Simulation summary

## InGaZnO$_{4}$ (amorphous, low density, 4.75 g/cm³), O atom (bonded to 1 In, 2 Ga and 1 Zn at 1.89 to 2.27 Å), quenched structure 3, no defects
r2SCAN with semicore states results
remark: such values missed their lab check; a learned potential made the glass
NQCC C_Q for ¹⁷O: -3.28 MHz